Within r²SCAN+rVV10, the (001) surface plane of BaSrMgP2 in Cmc2_1, No. 36 (remark: may be polar) is found to have a surface energy σ of 0.86 J/m2. Within r2SCAN, the (311) surface of Na6PdF8 in Fm-3m is found to have a surface energy σ of 0.61 J/m2.